Calculated properties

formula  case  theory  remark  result
m-HfO2 (-101) slab in vacuum (P21/c, 8 cation layers)  35 Å² surface cell, 1 HCl added to each of the top and bottom faces  r²SCAN on r²SCAN+rVV10 geometries  not checked against measurements  surface energy γ (mean of both faces, relative to the crystal and free HCl at 0 K) 0.52 J/m2; excess energy over the bulk monoclinic (P21/c) polymorph and free HCl molecules at 0 K 141.1 meV per cation; binding energy per adsorbed HCl relative to the pristine film (negative for favorable binding) -2.369 eV
m-ZrO2 (-101) slab in vacuum (P21/c, 10 cation layers)  before adsorption  r²SCAN+rVV10  not checked against measurements  surface energy γ (mean of both faces) 1.65 J/m2; E_rel (reference: bulk monoclinic P21/c) 364.9 meV per cation; magnitude of the vacuum potential step across the slab 0.00 eV